| Formula | Symmetry | Case | Functional | Remark | Result |
|---|---|---|---|---|---|
| ordered Hf0.75Ti0.25Al2 | R3m | Sc_Ti center, 1 in 4 | OFR2 | - | density of states within about 0.4 eV of the Fermi level 0.385 states/eV per atom |
| Zr5Ga2C3 | C2/m | - | SCAN+rVV10 | - | density of states within about 0.4 eV of the Fermi level 0.298 states/eV per atom |
| CrCuAl2 | P4/mmm | neutral Al_Cr center, 32-atom cell | DFT (PBEsol) | - | density of states within about 0.4 eV of the Fermi level 0.531 states/eV per atom; spin polarisation near the Fermi level 5.01 %; net spin moment of the cell 8.162 μB; largest spin moment on one atom 1.578 μB |
| Ba2TaRuO6 | P4/mmm | - | DFT (r2SCAN) | - | density of states within about 0.4 eV of the Fermi level 0.155 states/eV per atom; spin polarisation near the Fermi level -49.05 %; largest spin moment on one atom 0.653 μB |
| ScPd5Si | P4/mmm | neutral Sc_i center, 28-atom cell | N12 | - | density of states within about 0.4 eV of the Fermi level 0.197 states/eV per atom |
| A15 Cr | - | Ta_Cr center (14-fold site), 1 in 32 | r2SCAN+SOC | - | density of states within about 0.4 eV of the Fermi level 0.706 states/eV per atom |
| KZrTe2 | R3m | Br_Te center (site 2 of 2), 1 in 14 | optB88-vdW | doubtful: the cells may differ in a second way, such as a distortion that only some of them made, so their differences needn't come from the stated change | density of states within about 0.4 eV of the Fermi level 0.497 states/eV per atom |
| Ti2TaW3N6 | Pmm2 | - | SCAN+rVV10 | - | density of states within about 0.4 eV of the Fermi level 0.203 states/eV per atom |
| Rh2CuAl8 | C2/m | neutral Cu-on-Rh antisite, 33-atom cell | vdW-DF2 | - | density of states within about 0.4 eV of the Fermi level 0.285 states/eV per atom |
| IrSn2 | Fm-3m | W_Sn center, 1 in 16 | DFT (PBEsol) | - | density of states within about 0.4 eV of the Fermi level 0.380 states/eV per atom |
| ZrTa3C4 | Pmmm | - | DFT (PBEsol) | - | density of states within about 0.4 eV of the Fermi level 0.315 states/eV per atom |
| Sr5Zn6 | C2/m | Ga_Zn center (site 3 of 3), 1 in 18 | vdW-DF-cx | - | density of states within about 0.4 eV of the Fermi level 0.805 states/eV per atom |
| MoPtNi2 | Pnma | neutral V_Ni center (site 1 of 2), 32-atom cell | hybrid DFT (HSE06) | - | density of states within about 0.4 eV of the Fermi level 0.532 states/eV per atom |
| NbW3Se5Te3 | P1 | S_Se center (site 5 of 5), 1 in 10 | r2SCAN+rVV10 | - | density of states within about 0.4 eV of the Fermi level 0.365 states/eV per atom |
| LaScGa2 | P4/mmm | neutral V_La center, 32-atom cell | vdW-DF | - | density of states within about 0.4 eV of the Fermi level 0.675 states/eV per atom |
| Sr2ZrAlO6 | Fm-3m | - | HSEsol | - | density of states within about 0.4 eV of the Fermi level 0.352 states/eV per atom |